{"formula": "Nb5W4Cr", "sg": "P4/mmm", "xc": "DFT-PBEsol", "theoretical bandgap [eV]": 0.00}
{"formula": "ordered Mg0.25Zn0.75Pt", "sg": "I4/mmm", "case": "(100) biaxial strain, ε = +1.2%", "xc": "SOGGA", "theoretical bandgap [eV]": 0.00}
{"formula": "TaCoSi", "sg": "P-42m", "xc": "DFT-PBEsol", "theoretical bandgap [eV]": 0.00}
{"formula": "Pb3CdSe4", "sg": "P4/mmm", "case": "-3% uniaxial strain along [110]", "xc": "DFT-r2SCAN", "theoretical bandgap [eV]": 0.00}